First-principles data

Crystal; Space group; Case; Functional; Remark; Result
PdAuIn4(101); P4/mmm; thickness t = 7.4 Å; PBEsol; -; density of states N(E) averaged over approximately EF ± 0.2 eV 0.407 states/eV per atom
ScZrGe(001); P4/nmm; thickness t = 15.0 Å; GAM; -; work function 3.2 eV
Zr2N2O; C2/m; -; MACE-MPA-0+D3(BJ) (machine-learned potential); -; E_form -2.1 eV atom⁻¹
Fe4IrCoSi2; P-4m2; Sn substituting for Si, 1 in 8; r2SCAN; doubtful: it includes the strain energy of another functional's geometry; substitutional energy 1.9 eV
ScGaAlN3; P63mc; substitutional oxygen impurity at the nitrogen site (next to 3 Al and 1 Sc), on 1 of 18 sublattice sites; HSE06; doubtful; "total spin magnetic moment of the cell 0.500 Bohr magnetons; maximum atom-resolved spin moment 0.080 Bohr magnetons"
Na2ZnGe2Se6; Fmmm; substitutional phosphorus impurity at the selenium site (2-fold site), on 1 of 24 sublattice sites; r2SCAN; -; substitutional energy 1.8 eV
TaNb2Al9(100); C2/m; thickness t = 4.3 Å; TASK; -; density of states N(E) averaged over approximately EF ± 0.2 eV 0.933 states/eV per atom
TaMnB4; P6/mmm; neutral boron vacancy, 48-atom supercell, elemental reference states; LDA; doubtful: it includes the strain energy of another functional's geometry; defect formation enthalpy ΔHf 1.1 eV
Ba3Sr; C2/m; (100) surface, 15.3 Å film; vdW-DF; -; density of states N(E) averaged over approximately EF ± 0.2 eV 1.152 states/eV per atom
Ge4SSe3; P21/m; sheet, 1 layer; r2SCAN+rVV10; doubtful: it relaxed to a cell whose proportions differ from the given one's by over 8%; cleaving energy 0.5 J/m^2
MoW2Pt6Cu3; Cmmm; -; AM05; -; theoretical band gap Eg 0.0 eV
Np2Pd2In; P4/mbm; -; LDA; not the ground state; "density of states N(E) averaged over approximately EF ± 0.2 eV 3.580 states/eV per atom; near-EF spin polarization 83.79 %; maximum atom-resolved spin moment 3.332 Bohr magnetons"
Hf2Ti3Ge4; P21/c; -; r2SCAN; -; E_form -0.8 eV atom⁻¹
Rb6Na2Au4Bi3Sb; Cm; -; PBEsol; -; effective mass of electrons 0.28 m_e
ordered Zr2Ga0.5Al0.5; P4/mcc; substitutional lead impurity at the gallium site, on 1 of 4 sublattice sites; HSE06; -; substitutional energy 0.6 eV
V5Pt4Ni; P4/mmm; -; HSE06; -; theoretical band gap Eg 0.0 eV
Pd12Ag3Cu; P4/mmm; neutral antisite silver on the palladium sublattice (site 5 of 5), supercell size: 32 atoms; BEEF-vdW; -; density of states N(E) averaged over approximately EF ± 0.4 eV 0.911 states/eV per atom
Ag2In; Cmcm; -; PBEsol; -; V/N 18 Å³ per atom
TaWSi; Pnma; Nb substituting for Ta, 1 in 8; PBEsol; -; density of states N(E) averaged over approximately EF ± 0.4 eV 0.603 states/eV per atom
Cs2NaFeH6; P-3m1; -; HSE06; doubtful: the run may have ended in a false, metastable or unconverged electronic or spin state; "density of states N(E) averaged over approximately EF ± 0.2 eV 0.470 states/eV per atom; near-EF spin polarization -100 %"
ordered Li2RhAl0.75Ga0.25; P-43m; -; LAK; -; V/N 14 Å³ per atom
YTlSSe(11-20); P63mc; thickness t = 6.0 Å; HSE06; -; E_vac − E_VBM 4.7 eV
Au3Ag3Al2(10-10); P-62m; thickness t = 6.3 Å; PBEsol; -; "average distance from each atom to its closest neighbor 2.682 Å; geometric slab thickness excluding atomic radii 4.806 Å; minimum nearest-neighbour distance 2.592 Å"
TiSiO4 (titanium orthosilicate); P-421m; (100) facet, thickness t = 8.7 Å; PBEsol; -; E_vac − E_CBM 5.5 eV